DFT results

prereaction complex for the insertion Al(CH3)2Cl(g) + GeH2(g) → Al(GeH2Cl)(CH3)2(g), spin-zero state | r²SCAN-D4//ωB97X-D3(BJ) (remark: not checked against measurements) | enthalpy at 298 K relative to the separated reactants -126.6 kJ/mol
ordered In0.5Al0.5P [P-4m2], Sc_Al | DD-RSH-CAM | only stable charge 0.00 e
non-crystalline In–Ga–Zn oxide with [In]:[Ga]:[Zn] = 2:1:2, O atom (bonded to 1 In and 2 Zn at 1.87 to 2.01 Å), defect-free, melt-quenched sample 7 | LAK on r²SCAN geometries (remark: such values missed their lab check; a learned potential made the glass) | quadrupole coupling C_Q of ¹⁷O 4.53 MHz
interstitial H near the SiO2/Si0.75Ge0.25(110) interface, with the Si0.75Ge0.25 strained to Si, 0.4 Å into the amorphous SiO2 from interface 1, bonded to 1 Si at charge +1, bonded to 1 Si at charge -1, Fermi level at the VBM of Si0.75Ge0.25, against H2 molecules | HISS (remark: one site in one model; its rebonding leaves an atom further out short of a bond; not checked against measurements) | formation energy (charge -1) 1.86 eV